We ran rev-vdW-DF2 on the band of the bend of CH bonded to two C and Co (mixed with the C-C stretch of CH bonded to two C and Co; the 4th highest in wavenumber of 6 such; 2 modes per cell) at the reacting site after the step CoCp(CO)2 → Co(C5H5)(CO)* + CO* on bare molybdenum (110) substrate (slab model with a cell area of 1.1 nm²) (remark: such values missed their lab check in r2SCAN+rVV10; the product may have lower forms) and found that its intensity-weighted harmonic frequency ΣI_iω_i/ΣI_i is 976 cm-1.
We ran RPBE//rev-vdW-DF2 on the reaction NiCp(NO)* → Ni(cyclo[CCHCHCHCH])(NO)* + H* on Ni/Si-terminated NiSi(111) precovered with 7.8 Ni per nm² (1.16 nm² cell) and found that its activation energy (E_a) relative to the adsorbed reactant state is 0.88 eV and its apparent activation barrier, referenced to the gas-phase reactant is -0.62 eV.